DFT results

α-Zn2V2O7; Boltzmann equation in the hybrid HSE06; share of the lattice thermal conductivity that is tunnelling between modes at 300 K by the Boltzmann equation in HSE06: 19.00 %; ratio of the best direction's lattice thermal conductivity to the worst's at 300 K by the Boltzmann equation in HSE06: 1.37; lattice thermal conductivity in its worst direction at 300 K by the Boltzmann equation in HSE06: 2.41 W/(m K); mean width of the phonons, as a share of their frequency, at 300 K by the Boltzmann equation in HSE06: 3.80 %; mean lattice thermal conductivity in HSE06 at 300 K: 2.84 W/(m K)
Mg2NbN3 (space group C2/c, #15); Boltzmann equation in the hybrid HSE06; share of the lattice thermal conductivity that is tunnelling between modes at 300 K by the Boltzmann equation in HSE06: 2.23 %; ratio of the best direction's lattice thermal conductivity to the worst's at 300 K by the Boltzmann equation in HSE06: 2.37; lattice thermal conductivity in its worst direction at 300 K by the Boltzmann equation in HSE06: 13.42 W/(m K); mean width of the phonons, as a share of their frequency, at 300 K by the Boltzmann equation in HSE06: 1.40 %; mean lattice thermal conductivity in HSE06 at 300 K: 19.8 W/(m K)
GaAlTe3 (space group Cc); Boltzmann equation in the hybrid HSE06; share of the lattice thermal conductivity that is tunnelling between modes at 300 K by the Boltzmann equation in HSE06: 1.15 %; ratio of the best direction's lattice thermal conductivity to the worst's at 300 K by the Boltzmann equation in HSE06: 1.52; lattice thermal conductivity in its worst direction at 300 K by the Boltzmann equation in HSE06: 3.09 W/(m K); mean width of the phonons, as a share of their frequency, in HSE06 at 300 K: 1.0 %; mean lattice thermal conductivity in HSE06 at 300 K: 3.87 W/(m K)
wurtz-stannite Li2CdSnS4; Boltzmann equation in the hybrid HSE06; share of the lattice thermal conductivity that is tunnelling between modes at 300 K by the Boltzmann equation in HSE06: 1.87 %; ratio of the best direction's lattice thermal conductivity to the worst's at 300 K by the Boltzmann equation in HSE06: 2.31; lattice thermal conductivity in its worst direction at 300 K by the Boltzmann equation in HSE06: 3.53 W/(m K); mean width of the phonons, as a share of their frequency, at 300 K by the Boltzmann equation in HSE06: 1.37 %; mean lattice thermal conductivity in HSE06 at 300 K: 6 W/(m K)
Sc2S3 (space group Fddd, #70); Boltzmann equation in the hybrid HSE06; share of the lattice thermal conductivity that is tunnelling between modes at 300 K by the Boltzmann equation in HSE06: 7.21 %; ratio of the best direction's lattice thermal conductivity to the worst's at 300 K by the Boltzmann equation in HSE06: 1.07; lattice thermal conductivity in HSE06 at 300 K in the worst direction: 4.99 W/(m K); mean width of the phonons, as a share of their frequency, at 300 K by the Boltzmann equation in HSE06: 1.24 %; mean lattice thermal conductivity at 300 K by the Boltzmann equation in HSE06: 5.16 W/(m K)
DySnSbO6 (space group P312, #149); Boltzmann equation in the hybrid HSE06; share of the lattice thermal conductivity that is tunnelling between modes at 300 K by the Boltzmann equation in HSE06: 1.31 %; ratio of the best direction's lattice thermal conductivity to the worst's at 300 K by the Boltzmann equation in HSE06: 1.33; lattice thermal conductivity in HSE06 at 300 K in the worst direction: 10.1 W/(m K); mean width of the phonons, as a share of their frequency, at 300 K by the Boltzmann equation in HSE06: 0.90 %; mean lattice thermal conductivity at 300 K by the Boltzmann equation in HSE06: 12.29 W/(m K)
TlYTe4 (space group P4/nbm, #125); Boltzmann equation in the hybrid HSE06; share of the lattice thermal conductivity that is tunnelling between modes at 300 K by the Boltzmann equation in HSE06: 16.09 %; ratio of the best direction's lattice thermal conductivity to the worst's at 300 K by the Boltzmann equation in HSE06: 3.39; lattice thermal conductivity in HSE06 at 300 K in the worst direction: 0.225 W/(m K); mean width of the phonons, as a share of their frequency, at 300 K by the Boltzmann equation in HSE06: 4.30 %; mean lattice thermal conductivity at 300 K by the Boltzmann equation in HSE06: 0.58 W/(m K)
La3GaO6 (space group Cmc21); Boltzmann equation in the hybrid HSE06; share of the lattice thermal conductivity that is tunnelling between modes at 300 K by the Boltzmann equation in HSE06: 14.01 %; ratio of the best direction's lattice thermal conductivity to the worst's at 300 K by the Boltzmann equation in HSE06: 1.74; lattice thermal conductivity in HSE06 at 300 K in the worst direction: 2.04 W/(m K); mean width of the phonons, as a share of their frequency, at 300 K by the Boltzmann equation in HSE06: 2.80 %; mean lattice thermal conductivity at 300 K by the Boltzmann equation in HSE06: 2.73 W/(m K)